Calculated properties

[DFT (PBEsol)] MgAg₂SnSe₄ [I4̄2m], ε_biax = +1% in the (100) plane, all other strains zero: lowest q = 0 optical phonon frequency ν_opt (minus sign if imaginary) = 32.47 cm^-1
[DFT (PBEsol)] PtCu₂ [Fm3̄m], at the lattice parameters of PtAl₂: lowest q = 0 optical phonon frequency ν_opt (minus sign if imaginary) = 138.2 cm^-1
[r2SCAN meta-GGA] PbB₂GeO₆ [R3̄]: lowest q = 0 optical phonon frequency ν_opt (minus sign if imaginary) = 88.35 cm^-1
[r2SCAN meta-GGA] MgCu₂SiSe₄ [Pmn2₁], uniaxially strained by +2.4% along [010]: lowest q = 0 optical phonon frequency ν_opt (minus sign if imaginary) = 45.00 cm^-1